Calculated properties

GGA-PBE gives PtRuP2S2 in P2_1 a mean atomic volume of 15.6 Å3/atom.